Calculated properties

With GGA-PBE, we obtain for CuPt-ordered In2PAs in R3m a lattice parameter a of 4.284 Å, a c-axis length of 21.00 Å, a calculated density of 5.007 g/cm3, an average nearest-neighbour interatomic distance of 2.602 Å, a shortest center-to-vertex distance in the P coordination polyhedron of 2.579 Å and a largest P–ligand distance in the first coordination shell of 2.605 Å.
With DFT-LDA, we obtain for HfPbO₂S in P4/mmm, no. 123 (at 12 GPa) a computed direct band gap of 1.223 eV.
With SevenNet-l3i5 (machine-learned potential), we obtain for Pb₇Si₃ in R3m, no. 160 a formation energy of 0.4 eV atom⁻¹.
Calculations on PbGe₃ in P3m1, no. 156 (on the lattice of SnGe3) with LAK yield an electronic DOS in a window of about ±0.2 eV centered on the Fermi energy of 0.091 states/eV per atom.
Calculations on Ni₂Pt₂GeSi₃ in Pm, no. 6 (-0.8% biaxial strain in the (001) plane) with revPBE yield an electronic DOS in a window of about ±0.2 eV centered on the Fermi energy of 0.352 states/eV per atom.
Calculations on Sn₂CoAu in Pmma, no. 51 with AM05 (remark: doubtful: it includes the strain energy of another functional's geometry) yield a formation energy of -0.1 eV atom⁻¹.
Calculations on InScN₂ in P3m1, no. 156 with AM05 yield a cell volume per atom of 15 Å^3/atom.
With GGA-PBE, we obtain for WNbO4 in P-421m a cell volume per atom of 12 Å^3/atom.